First-principles data

Within HISS + one-dimensional multiphonon theory with HSE06 coupling, the point defect In_Al in sapphire (aluminium oxide) (total magnetization (μB): 0 for q = 0, 1 for q = -1) (remark: one charge is never the lowest (negative U); from an extrapolated curve; near or past the s-wave limit, so it only shows fast capture; such values missed their lab check badly, and real capture can be far faster) is found to have a direct NMP electron capture cross section, 300 K, charge state 0 of 5.9e-14 cm².

Within HISS + one-dimensional multiphonon theory with HSE06 coupling, the point defect Fe_Zn in wurtzite zinc(II) oxide (total magnetization (μB): 5 for q = +1, 4 for q = 0) (remark: other routes probably dominate; such values missed their lab check badly, and real capture can be far faster) is found to have a direct NMP electron capture cross section, 300 K, charge state +1 of 1.2e-16 cm² and a hole capture cross-section σp at 300 K via direct multiphonon emission, defect charge q = 0 before capture of 6.8e-23 cm².

Within HISS + one-dimensional multiphonon theory with HSE06 coupling, the point defect Cu_Sn in rutile stannic oxide (total magnetization (μB): 3 for q = 0, 2 for q = -1) (remark: the spin is unsure; from an extrapolated curve; near or past the s-wave limit, so it only shows fast capture; such values missed their lab check badly, and real capture can be far faster) is found to have a hole capture cross-section σp at 300 K via direct multiphonon emission, defect charge q = -1 before capture of 1.3e-12 cm².

Within DD-r²SCAN + one-dimensional multiphonon theory with HSE06 coupling, the P_Si-Sn_Si associate in α-quartz silicon dioxide (spin-polarized, total moment 1 μB at charge state 0 and 0 μB at charge state -1, not the lowest-energy structure but a metastable one at charge state 0) (remark: one vibration describes it poorly; such values missed their lab check badly, and real capture can be far faster) is found to have a direct NMP electron capture cross section, 300 K, charge state 0 of 9.5e-21 cm².

Within HISS + one-dimensional multiphonon theory with HSE06 coupling, the B_Si-Si_N associate in beta-trisilicon tetranitride (N site with Si coordination number 3 and average bond distance 1.74 Å, supercell moment 1 μB for charge -1, 0 μB for charge -2, metastable atomic arrangement for charge -1) (remark: one charge is never the lowest (negative U); the same atoms are lower as another defect; such values missed their lab check badly, and real capture can be far faster) is found to have a direct NMP electron capture cross section, 300 K, charge state -1 of 5.6e-23 cm².

The point defect V_Zr in zircon (ZrSiO₄) (spin-polarized, total moment 0 μB at charge state 0 and 1 μB at charge state -1, not the lowest-energy structure but a metastable one at charge state -1) was studied in HISS + one-dimensional multiphonon theory with HSE06 coupling (remark: a lower electronic state was found; one charge is never the lowest (negative U); the carrier changes its orbital on the way; one vibration describes it poorly; from an extrapolated curve; near or past the s-wave limit, so it only shows fast capture; such values missed their lab check badly, and real capture can be far faster), where its direct NMP electron capture cross section, 300 K, charge state 0 equals 9.7e-15 cm².

Al on Sc's site in cubic Sc2O3 (Ia-3) (on the Sc site with 6 O neighbours at a mean 2.12 Å, net spin 0 μB at charge 0 and 1 μB at charge -1) was studied in r²SCAN + one-dimensional multiphonon theory with HSE06 coupling (remark: one charge would lose its carrier to a band; from an extrapolated curve; such values missed their lab check badly, and real capture can be far faster), where its direct NMP electron capture cross section, 300 K, charge state 0 equals 1.1e-22 cm².

Within DD-r²SCAN + one-dimensional multiphonon theory with HSE06 coupling, Ru on Ti's site in rutile TiO2 (P42/mnm) (net spin 3 μB at charge +1 and 2 μB at charge 0, in a metastable form at charge +1) (remark: depends on the cell's size; from an extrapolated curve; other routes probably dominate; depends on where the coupling is taken; such values missed their lab check badly, and real capture can be far faster) is found to have a direct NMP electron capture cross section, 300 K, charge state +1 of 2.5e-19 cm².